Task: estimate the r²SCAN with spin-orbit coupling result for Ge3SeS2 (space group P21/m).
Answer: inversion energy by r2SCAN (negative if inverted) -0.01 eV

Q: What does r²SCAN with spin-orbit coupling give for zinc-blende HgSe (space group F-43m)?
A: The inversion energy by r2SCAN (negative if inverted) is -0.75 eV.

Q: What does r²SCAN with spin-orbit coupling give for half-Heusler NbIrGe (space group F-43m)?
A: The inversion energy by r2SCAN (negative if inverted) is 1.65 eV.

Q: What does r²SCAN with spin-orbit coupling give for wurtzite InSb?
A: The inversion energy by r2SCAN (negative if inverted) is -0.18 eV.